Simulation summary

Formula, Case, Theory, Remark, Log10 of the uptake rate on W(110) over that on Si3N4 (150 °C), Log10 of the uptake rate on W(110) over that on Si3N4 (250 °C), Log10 of the uptake rate on W(110) over that on Si3N4 (350 °C)
bare W(110) versus amorphous Si₃N₄ with surface densities of 4.3 nm⁻² NH₂ and 4.3 nm⁻² NH, "initial uptake of (cyclopentadienyl)tris(dimethylamido)hafnium with no inhibitor, p_precursor = 10 Pa", transition-state theory on rev-vdW-DF2//r2SCAN+rVV10 (no better than guessing on published processes), "this method missed its lab check on sticking probabilities; first steps on ideal surfaces, not a film's selectivity; one patch of a glass that a learned potential made; the slab has a lower form; this approach missed its lab check on selectivity; uptake on Si3N4 may be too low; uptake on W(110) may be too high", 4.7, 5.4, 5.8